{"compound": "cubic La6Mg23Bi", "space_group": "#225", "method": "r2SCAN", "zz component of the La electric-field-gradient tensor in its principal axis system [×10²¹ V/m²]": 1.00, "EFG asymmetry parameter η at the La site": 0.00, "magnitude of e²qQ/h at the La site [MHz]": 4.99, "frequency of the uppermost La NQR line [MHz]": 1.07, "zz component of the Bi electric-field-gradient tensor in its principal axis system [×10²¹ V/m²]": 0.00}
{"compound": "YSc2Ru", "space_group": "P4/mmm", "method": "r2SCAN", "zz component of the Ru electric-field-gradient tensor in its principal axis system [×10²¹ V/m²]": 6.99, "EFG asymmetry parameter η at the Ru site": 0.00, "magnitude of e²qQ/h at the Ru site [MHz]": 77.8, "frequency of the uppermost Ru NQR line [MHz]": 23.3}
{"compound": "hexagonal CsPrS2", "space_group": "#194", "method": "r²SCAN+rVV10", "zz component of the Cs electric-field-gradient tensor in its principal axis system [×10²¹ V/m²]": -14.9, "EFG asymmetry parameter η at the Cs site": 0.00, "magnitude of e²qQ/h at the Cs site [MHz]": 1.23, "frequency of the uppermost Cs NQR line [MHz]": 0.264, "zz component of the S electric-field-gradient tensor in its principal axis system [×10²¹ V/m²]": 0.039, "EFG asymmetry parameter η at the S site": 0.00}
{"compound": "C12H15FN2O4", "space_group": "C2", "method": "r²SCAN+rVV10", "zz component of the F electric-field-gradient tensor in its principal axis system [×10²¹ V/m²]": 28.0, "EFG asymmetry parameter η at the F site": 0.04}
{"compound": "orthorhombic Li4AgCrCl8", "space_group": "#65", "method": "r²SCAN+U", "zz component of the Cr electric-field-gradient tensor in its principal axis system [×10²¹ V/m²]": 0.188, "EFG asymmetry parameter η at the Cr site": 0.66, "magnitude of e²qQ/h at the Cr site [MHz]": 0.682, "frequency of the uppermost Cr NQR line [MHz]": 0.365}
{"compound": "orthorhombic KMnCl3", "space_group": "#62", "method": "r²SCAN+U", "zz component of the K electric-field-gradient tensor in its principal axis system [×10²¹ V/m²]": 0.62, "EFG asymmetry parameter η at the K site": 0.98, "magnitude of e²qQ/h at the K site [MHz]": 0.901, "frequency of the uppermost K NQR line [MHz]": 0.518, "zz component of the Mn electric-field-gradient tensor in its principal axis system [×10²¹ V/m²]": 0.24, "EFG asymmetry parameter η at the Mn site": 0.56}
{"compound": "tetragonal Cs2AgCuF6", "space_group": "#139", "method": "r²SCAN+U", "zz component of the Cu electric-field-gradient tensor in its principal axis system [×10²¹ V/m²]": -17.7, "EFG asymmetry parameter η at the Cu site": 0.00, "magnitude of e²qQ/h at the Cu site [MHz]": 94.3, "frequency of the uppermost Cu NQR line [MHz]": 47.2}
{"compound": "orthorhombic CsCuGaF6", "space_group": "#74", "method": "r²SCAN+U", "zz component of the Cs electric-field-gradient tensor in its principal axis system [×10²¹ V/m²]": 3.54, "EFG asymmetry parameter η at the Cs site": 0.27, "magnitude of e²qQ/h at the Cs site [MHz]": 0.294, "frequency of the uppermost Cs NQR line [MHz]": 0.062, "zz component of the Cu electric-field-gradient tensor in its principal axis system [×10²¹ V/m²]": 29.6, "EFG asymmetry parameter η at the Cu site": 0.04}